Calculated properties

Task: estimate the r2SCAN+rVV10 result for the (100) surface of Ag3Sn2Si3P6 in I-43m (remark: may be polar).
Answer: surface formation energy 1.1 J/m2

Task: estimate the r2SCAN+rVV10 result for monoclinic Rh2SnTe in P21/m.
Answer: bulk modulus 142 GPa

Task: estimate the r²SCAN result for tetragonal NbSiV2 in P42/mmc.
Answer: calculated bandgap energy 0.0 eV

Task: estimate the learned potential, on a structure that it relaxed and DFT didn't result for the (001) facet of tetragonal Al2Ga2Ru3 in I4/mmm.
Answer: adsorption energy of CO predicted by a machine-learned interatomic potential on its own optimized structure, with no DFT optimization -0.16 eV

Task: estimate the r²SCAN result for triclinic F5ORbTe in P1.
Answer: STH binding energy 1.44 eV and self-trapped hole level depth 3.00 eV

Q: What does HSE06+D3 give for GaAlP2 in I-42d?
A: The ΔHf is -0.6 eV per atom.

Q: What does HSE give for hexagonal BBa3O3Sb in P63/mmc?
A: The ΔHf is -2.4 eV per atom.

Task: estimate the r²SCAN result for monoclinic Al4MoRe7 in P2/m.
Answer: ρ 14.54 g/cm³, energy above the convex hull of competing phases 14 meV per atom, E_coh 6.36 eV per atom and total density of states (TDOS) at EF 0.43 per eV per atom

Task: estimate the r2SCAN+rVV10 result for orthorhombic CrMo2O12Sc2 in Fmm2.
Answer: ΔHf -2.5 eV per atom

Q: What does RPBE give for the (111) facet of cubic O2Ru in Pa-3?
A: The RPBE adsorption energy of H is -0.80 eV and the difference in adsorption energy (H minus OOH) calculated with the RPBE functional is -4.59 eV.

Task: estimate the PBEsol against the same mixture relaxed again result for ScCuSb in P3m1 (compare: mixture).
Answer: PBEsol energy relative to the mixture of competing phases 29 meV per atom

Task: estimate the r²SCAN result for tetragonal Be2GeN4Si in I-4.
Answer: bulk modulus 218 GPa

Q: What does r²SCAN give for tetragonal GaKO4Ti in I-4?
A: The volume per atom is 18 A^3/atom.

Task: estimate the r²SCAN result for tetragonal Cu2HfTe4Zn in I-4.
Answer: ρ 6.41 g/cm³, energy above the convex hull of competing phases 154 meV per atom and E_coh 3.50 eV per atom

Task: estimate the r²SCAN result for Mn5Si3-type Si3Y5.
Answer: ρ 4.43 g/cm³, energy above the convex hull of competing phases -54 meV per atom, E_coh 5.11 eV per atom and total density of states (TDOS) at EF 0.51 per eV per atom
In the lab, it shows a density of 4.5 g/cm³ (D8_8).

Q: What does r²SCAN give for the (120) facet of orthorhombic Al2Cu2NbTa in Amm2?
A: The surface formation energy is 2.4 J/m2.

Q: What does r2SCAN+rVV10 give for orthorhombic InLi3Te3 in Cmc21?
A: The magnetization M is 0.0 μB/atom.

Q: What does r²SCAN give for tetragonal Be7C2N2 in P-4m2?
A: The volume per atom is 7 A^3/atom.

Task: estimate the HSE result for Ba4Sc2Ti2O11 in P4/mmm.
Answer: calculated bandgap energy 2.5 eV

Task: estimate the r²SCAN result for BaSrAsF in P-1.
Answer: ρ 4.62 g/cm³, energy above the convex hull of competing phases 38 meV per atom and E_coh 4.29 eV per atom

Task: estimate the r²SCAN result for BaMg5Ge3 in Pnma.
Answer: ρ 3.85 g/cm³, energy above the convex hull of competing phases 20 meV per atom, E_coh 2.91 eV per atom and total density of states (TDOS) at EF 0.11 per eV per atom

Q: What does r²SCAN give for trigonal Ge2KLa4LiTe3 in P3m1?
A: The ρ is 5.04 g/cm³ and the E_coh is 4.35 eV per atom.

Task: estimate the r²SCAN result for the (20-1) facet of monoclinic GeLa2Pt in P21/m.
Answer: work function 2.8 eV

Q: What does the study of a defect in HSE06 (with r2SCAN+rVV10's lattice and size correction) give for the S vacancy in monoclinic CdCuLiS2Se2Si in C2?
A: The donor level below the CBM (HSE06) is 1.80 eV, the HSE06 defect acceptor level above the VBM is 2.20 eV and the depth of the deepest anion vacancy level from the nearest band edge (HSE06) is 0.63 eV.